{"formula": "wurtzite GaN", "sg": "P63mc", "case": "S on N's site next to interstitial H, net spin 1 μB at charge +1 and 0 μB at charge 0, in a metastable form at charge +1", "xc": "HISS", "remark": "one charge is never the lowest (negative U); the pair isn't bound at some charges; such values missed their lab check", "Franck–Condon shift dFC in charge state +1, from the geometry of charge state 0 [eV]": 0.93, "electron–phonon coupling strength (Huang–Rhys factor) in charge state +1, from the geometry of charge state 0": 21, "effective mode energy in charge state +1, one-dimensional +1/0 configuration coordinate [meV]": 41, "Franck–Condon shift dFC in charge state 0, from the geometry of charge state +1 [eV]": 1.26, "electron–phonon coupling strength (Huang–Rhys factor) in charge state 0, from the geometry of charge state +1": 23, "effective mode energy in charge state 0, one-dimensional +1/0 configuration coordinate [meV]": 53}
{"formula": "loss of one O atom from adsorbed MoOCl4 to the Mo(321) surface, leaving MoCl4* and O*, at a chlorine precoverage of 7.2 atoms per nm²", "case": "supercell area of 1.11 nm²", "xc": "RPBE//rev-vdW-DF2", "remark": "this method puts whole depositions too far uphill; an adsorbed state may be short-lived; it may split as it lands; the layer rearranges into a higher form than its reference, and a lower one may exist", "surface reaction energy ΔE, each adsorbate in its own cell [eV]": -1.06}
{"formula": "SiMe3(NMe2) adsorbed on bare zinc-blende ZnS(110)", "case": "0.82 intact molecules per nm²", "xc": "rev-vdW-DF2//r2SCAN+rVV10", "remark": "the same calculation in r2SCAN+rVV10 missed its lab check", "E_ads (negative for stable adsorption) [eV]": -0.93}
{"formula": "surface-chlorinated monoclinic HfO2(-111) (Cl coverage: 9.2 atoms/nm²)", "case": "ligand transfer Cl* + HBr → Br* + HCl, which hands Br to a top Hf atom (originally bonded to 4 O and 3 Cl), 1.31 nm² supercell", "xc": "rev-vdW-DF2//r2SCAN+rVV10", "remark": "r2SCAN+rVV10 missed its lab check on barriers; a far lower form of the product probably exists; a lower path may exist; includes the strain of a crowded layer", "reverse activation energy from the adsorbed products [eV]": 1.37}
{"formula": "4H-SiC", "case": "Sc_Si center, 4H polytype, charge 0, spin 1/2, on the quasi-cubic site of Si, about Cs symmetry, nucleus: Si with 4 C at 1.87 to 1.88 Å, 1.87 Å from the atom with the most spin, mean of 3 alike", "xc": "DD-PBE0 on HSE06 geometries", "remark": "the isotropic part lacks core polarization", "A_iso(²⁹Si) [MHz]": 22.9, "²⁹Si anisotropic HFCC A_aniso (A∥ = A_iso + 2A_aniso) [MHz]": -0.76}
{"formula": "SiO2 on polar 4H-SiC surfaces", "case": "C atom (bonded to 3 Si at 1.86 to 1.95 Å and 1 P at 1.89 Å; bonded to the added P; 1.4 Å into the 4H-SiC from the interface at the Si face (0001) of 4H-SiC) at a Si dangling bond (backed by three C) with P in place of the Si (charge 0; 0.6 Å into the 4H-SiC from the interface at the Si face (0001) of 4H-SiC) in a stack", "xc": "r2SCAN ΔSCF on HSE06 geometries", "remark": "atoms' shifts narrowly missed their lab check; one small model of the interface", "ΔBE(C 1s) vs. the interior average of defect-free 4H-SiC [eV]": 0.50}
{"formula": "8-formula-unit SrTiO3 perovskite supercell with 2 Pb substituted for Sr", "case": "single quasirandom configuration, fully relaxed at zero pressure", "xc": "HSE06 on r2SCAN+rVV10 geometries", "remark": "not checked against measurements", "E − 0.75 E(perovskite SrTiO3) − 0.25 E(perovskite PbTiO3) [meV per formula unit]": 31.5}
{"formula": "the reaction Al(N(CH3)2)(iPr-amd)* → Al(iPr-amd)* + N(CH3)2* on Al-terminated Ni2Al3(10-11)", "case": "iPr-amd: N,N'-diisopropylacetamidinate", "xc": "rev-vdW-DF2", "aluminum-nitrogen distance in the activated complex (bond being broken) [angstrom]": 2.52, "abs(ν_imag) at the TS, rigid slab [1/cm]": 91, "net Bader charge on the adsorbate in the activated complex [e]": -2.32, "E_ZPE(TS) − E_ZPE(IS) [eV]": -0.03}
{"formula": "the gas-phase protolysis Pt(CH3)Cp(OH)2 + H2O → PtCp(OH)3 + CH4", "xc": "CCSD(T)//ωB97X-D3(BJ)", "remark": "the same calculation in ωB97M-V missed its lab check on transition metals' reaction enthalpies", "ΔrH(298 K) [kJ mol⁻¹]": 32.4}
{"formula": "MgO", "case": "Tc_Mg center, +2 charge state, total spin 3/2, nearly octahedral (Oh) symmetry", "xc": "r2SCAN on HSE06 geometries", "sum of Mg atomic spin populations [electrons]": 0.03, "sum of O atomic spin populations [electrons]": 0.66, "sum of Tc atomic spin populations [electrons]": 2.31}
{"formula": "a-In–Ga–Zn–O with cation ratio In:Ga:Zn = 3:2:1", "case": "O atom (neighbours Ga at 1.85 Å (which has 3 O), In at 2.04 Å (6 O), In at 2.28 Å (6 O); 3.04 Å from the defect) at an O vacancy holding one H (charge 0; as H on metal; the missing O was bonded to 2 In, 1 Ga and 1 Zn; nearest metals Zn at 1.9 Å, Ga at 2.0 Å, In at 2.5 Å, In at 3.0 Å and In at 3.6 Å)", "xc": "r2SCAN", "remark": "a learned potential made the glass; it may ionize in a larger cell; this form is never the stable one in HSE06", "spin-up minus spin-down s-electron count in the atomic PAW sphere [electrons]": 0.007, "p contribution to the atom's net spin in its projector augmented-wave (PAW) sphere [electrons]": 0.034}
{"formula": "elementary step CH3CH2OH* → CH2CH2OH* + H* on CH2CHCH2-covered Rh(111) with 3.0 preadsorbed CH2CHCH2 per nm²", "case": "supercell area of 1.01 nm²", "xc": "optB88-vdW//rev-vdW-DF2", "remark": "the same calculation in rev-vdW-DF2 missed its lab check on clean surfaces' barriers; any barrier to entering the layer is left out", "saddle-point energy with respect to the gaseous reactant [eV]": 0.32}
{"formula": "α-cristobalite SiO2(101) with a single-silanol density of 4.9 nm⁻²", "case": "band of the O-H stretch of OH bonded to Si (one mode per cell) at the reacting site before the step Si-O-H* + HfCl4 → Si-O-HfCl3* + HCl (earlier: SiCl4 binds at O-H and loses Cl as HCl, then H2O replaces the grafted group's Cl with OH, releasing HCl (three times)), 1.6 nm² surface cell", "xc": "rev-vdW-DF2", "average length of the stretching bonds [angstrom]": 0.969}
{"formula": "NiSi", "sg": "Pnma", "case": "interstitial O, another low site, O next to 2 Si and 1 Ni, 1.32 Å from the nearest ideal Si site", "xc": "r2SCAN", "remark": "not checked against measurements", "E − E_ref (no ZPE, ref. = most stable site in r2SCAN, with O adjacent to 1 Si + 3 Ni) [eV]": 0.16}
{"formula": "C on Ga's site with added H near the interface of Si3N4 on the polar faces of GaN", "case": "5.7 Å into the GaN from its (0001) gallium-face interface with Si3N4 (interface 1)", "xc": "HISS", "remark": "one site in one model; the passivant doesn't stay bonded at the defect; not checked against measurements", "binding energy of H relative to a free H atom (positive if bound), charge state +1 before and after binding [eV]": 2.66, "Eb vs. free H atom (EF = EV of GaN, positive when bound) [eV]": 5.48, "binding energy relative to an isolated H atom with the Fermi level at midgap of GaN (positive = bound) [eV]": 3.45}
{"formula": "amorphous In-Ga-O with In:Ga = 1:5", "case": "Ga atom (bonded to 4 O; 3.36 Å from the defect) at an O vacancy (charge +2; the missing O was bonded to 2 Ga; nearest metals Ga at 2.7 Å, Ga at 2.7 Å, Ga at 2.9 Å, Ga at 2.9 Å and Ga at 3.4 Å)", "xc": "HSE06 on r2SCAN geometries", "remark": "such values missed their lab check; a learned potential made the glass; includes a lasting rearrangement of the glass; the sign means little, as η is near 1", "⁷¹Ga quadrupolar coupling constant C_Q [MHz]": -17.5}
{"formula": "single interstitial Mo atom in a-Sc2O3", "case": "net charge +1, mean of per-cell minimum-energy sites", "xc": "r2SCAN", "remark": "this method missed its lab check; a learned potential made the glass; charge or spin leaves the guest in some cells", "first-neighbour distance of the Mo atom [angstrom]": 2.04}
{"formula": "AlN", "case": "C_N-Va_Al pair, total spin moment of 1 μB in the +3 charge state and 0 μB in the +2 charge state", "xc": "r2SCAN", "remark": "it has rearranged away from the named sites; the same atoms are lower as another defect; an unsure charge correction; such energies were too low in their lab check", "vertical optical emission energy, conduction band to defect, charge +3 before capture [eV]": 3.32, "optical ionization energy (vertical) for hole detrapping from charge +3 [eV]": 1.59}
{"formula": "bare rutile TiO2(110)", "case": "reaction Ti(SCH3)4* + 4 H* (on O) → Ti vacancy holding 4 H + Ti(SCH3)4(g) at a top Ti atom (originally bonded to 5 O), 1.15 nm² cell", "xc": "r2SCAN+rVV10", "remark": "not checked against measurements; a state may be metastable; sensitive to the slab's thickness", "ΔE_des of the etch product [eV]": 3.07}
{"formula": "the aqueous cleavage of the In-O bond of InCl2(H2O)-OIn(OH)2(H2O) (a cluster model of In2O3) by H2O2 (keeping its O-O bond)", "case": "3 further explicit waters, etchant at 1 mol/L, an alternative to the lowest path found, a path on which the metal first binds the new group", "xc": "r2SCAN-D4/SMD//B3LYP-D4", "remark": "this method missed its lab check; the metal has fewer neighbors than in many solids, so may react far more easily than its film; the metal may hold too few waters; ωB97M-V's barriers on metals are below measured ones; forms with a further bridge, which can be much lower, were left out", "Gibbs free energy barrier at 25 °C (largest rise from the reactants or any preceding minimum) [kJ mol⁻¹]": 34.8}
{"formula": "hydroxylated (0001) slab of wurtzite ZnO (bridging OH: 5.6 nm⁻²)", "case": "surface O atom (bonded to H and 2 Zn; donating an H bond to O; 0.1 Å above the adsorbate-free surface's top heavy atom) beside the adsorbed product of the step O-H* + Ga(NMe2)3 → O-Ga(NMe2)2* + HNMe2, coverage 0.92 × 10¹⁴ cm⁻²", "xc": "HSE06 ΔSCF on r2SCAN+rVV10 geometries", "remark": "its lab check passed, but had no case like this; the slab has an unscreened polarization field; the slab's own field lowers the top's lines by roughly 0.2 eV against the substrate's; the product may have lower forms; less sure, as electrons probably drifted into a level that the hole pulls down", "O 1s core ionization energy (relative to the vacuum level of the surface with no adsorbate, calibrated using one experimental peak) [eV]": 533.42, "O 1s core-level shift with respect to the substrate line [eV]": 0.31}
{"formula": "zinc-blende Si0.5Ge0.5", "case": "P_Si-Va_Ge pair, ordered alloy, total magnetic moment 0 μB for q = -1 and 1 μB for q = -2", "xc": "DD-r2SCAN", "remark": "the same atoms are lower as another defect", "double acceptor level (−/2−) above Ev [eV]": 1.00, "double acceptor level (−/2−) below Ec [eV]": 0.10}
{"formula": "second transition state in the aqueous cleavage of the Si-C bond of Si(OH)3-CH3 (a cluster model of a low-k organosilicate) by acid hydrolysis with H3O⁺", "case": "1 further explicit water, etchant at 1 mol/L, dissociative path; at this point: H transfer", "xc": "B3LYP-D4/C-PCM", "d(Si–C) for the bond to the leaving group [angstrom]": 3.015, "modulus of the imaginary frequency ωi [1/cm]": 253}
{"formula": "Ni_S in free-standing monolayer 1T-HfS2", "xc": "rev-vdW-DF2", "remark": "not checked against measurements", "neutral formation energy from fcc Ni and α-S [eV]": 3.64}
{"formula": "interstitial B at the coincidence interface of B20 CoSi(001) with Ta-terminated WC-type TaN(0001)", "case": "one solute atom per 1.54 nm², matched at 8:21 surface cells, rotated by 0°, TaN strained by -0.5% and -1.5%", "xc": "RPBE", "remark": "the same calculation in r2SCAN missed its lab check; an idealized interface, with no sites tried inside the TaN; the interface was relaxed in a higher electronic state; the host has moments that may be an artifact; the conductor would break within itself first", "free-surface minus interface segregation energy per solute atom (Rice-Wang, negative = embrittling), with the solute on the TaN fracture surface [eV]": 0.09}
{"formula": "Al3Sc", "sg": "Pm-3m", "case": "Sb_Al center", "xc": "PBEsol on r2SCAN geometries", "remark": "not checked against measurements", "defect formation energy of dissolved Sb, chemical potentials fixed by bulk Sb and bulk Al [eV]": 0.72}
{"formula": "freestanding (001)-oriented ZrO2 thin film 6 cation layers thick, cut from the ferroelectric orthorhombic Pca2_1 phase", "case": "polar axis along c, 1×2 supercell (53 Å²) with 2 OH⁻ adsorbed on the positive surface and 2 H⁺ on the negative surface, 2 Sm substituting for Zr and 1 oxygen vacancy, dopants in the outermost cation layer of the negative polar surface", "xc": "one-shot HSE06 on r2SCAN+rVV10 orbitals and geometries", "remark": "the same calculation in r2SCAN+rVV10 missed its lab check; the doped film is only metastable with the dopants in the middle; includes a rearrangement of a face with the dopants in the middle", "segregation energy relative to the film centre, negative if favourable [eV per Sm]": -0.349}
{"formula": "nitrogen at the Σ9 (114)[1-10] symmetric tilt grain boundary in bcc tungsten", "case": "most favorable interstitial site, 1 solute per 0.85 nm² of boundary", "xc": "r2SCAN", "remark": "this method missed its lab check", "energy of the segregated solute minus that of the solute on an interstitial site in bulk W [eV]": -2.61}
{"formula": "gaseous Sc(NH2)(OiPr)2", "case": "name: amidodiisopropoxoscandium", "xc": "binary-encounter-Bethe (BEB) theory on Hartree-Fock orbitals with an ωB97M-V threshold", "remark": "not checked against measurements", "kiz (Maxwellian, Te = 2 eV) [m³/s]": 4.6e-16, "kiz (Maxwellian, Te = 3 eV) [m³/s]": 3.9e-15, "kiz (Maxwellian, Te = 5 eV) [m³/s]": 2.8e-14, "kiz (Maxwellian, Te = 10 eV) [m³/s]": 1.5e-13}
{"formula": "Ga-site vacancy close to the interface of SiO2 on the polar GaN faces", "case": "interface 1: Ga-polar GaN(0001) against SiO2, site 0.6 Å into GaN with 3 N and 1 O neighbours", "xc": "HSE06", "remark": "one site in one model; a metastable level; includes a wider rearrangement of the stack; the carrier is trapped on other atoms nearby; this method missed its lab check", "defect transition level (+2/+1) above EV of GaN [eV]": 0.69, "EC − Et (+2/+1, GaN) [eV]": 2.52, "defect level (+2/+1) above EV of a-SiO2 [eV]": 1.73, "Ec − E(+2/+1), amorphous SiO2 [eV]": 5.74, "defect transition level (+1/0) above EV of GaN [eV]": 3.04, "EC − Et (+1/0, GaN) [eV]": 0.17}
{"formula": "2H-WSe2", "case": "H_i center, total spin moment of 0 μB in the +1 charge state and 1 μB in the 0 charge state", "xc": "r2SCAN + one-dimensional multiphonon theory with HSE06 coupling", "remark": "from an extrapolated curve; near or past the s-wave limit, so it only shows fast capture; such values missed their lab check badly, and real capture can be far faster", "σn (direct multiphonon, 300 K, q = +1) [cm²]": 3.1e-13}
{"formula": "dissociation of adsorbed cyclo[CH2CH2CH2CH2CH2CH2CHCH] into adsorbed cyclo[CH2CH2CH2CHCH2CH2CHCH] and adsorbed H on the Al/Cu-terminated η2-CuAl(001) slab (axis convention b < c < a)", "xc": "harmonic transition-state theory on rev-vdW-DF2", "remark": "this method missed its lab check on barriers", "log10 k_fwd (s⁻¹) at 200 °C": -7.5, "log10 k_fwd (s⁻¹) at 300 °C": -3.7, "log10 k_fwd (s⁻¹) at 400 °C": -1.0, "log10 kb (s⁻¹ per site, unit coverages) at 300 °C": -0.2, "log10 of the reactive uptake coefficient per gas-surface collision at T = 300 °C": -9.9}